Calculated properties

HSE06 run on Y-Ag-Al compound Y3Ag2Al (P-3m1, No. 164), neutral Al antisite on the Y site (next to 5 Ag, 3 Al and 6 Y), vs. pure elements, 36 atoms/cell (remark: doubtful: it includes the strain energy of another functional's geometry) finished: defect formation energy = 0.7 eV
PBEsol run on VRh3Ga2 (P4/mmm), (110) surface, 6.0 Å film finished: E_surf = 2.0 J/m^2
HISS run on Ba-Ir-Ga compound BaIrGa2 (R-3m, No. 166), (11-20)-oriented surface, 12.8-Å-thick slab finished: work function Φ = 3.2 eV
PBEsol+D3 run on RbCaCl3 (R3c), (11-20) surface, 15.1 Å film finished: electron affinity (EA) = 1.8 eV